According to DFT-PBEsol, the (100) surface of In2Ga3PAs4 (I-4m2) (4.1 Å film) has a surface energy of 0.53 J m-2.